Simulation summary

1. CuAgIn2 (Imm2, orthorhombic): r²SCAN ⟨V_Bader⟩(Cu) 14.8 Å^3, ⟨V_Bader⟩(Ag) 20.9 Å^3, ⟨V_Bader⟩(In) 21.5 Å^3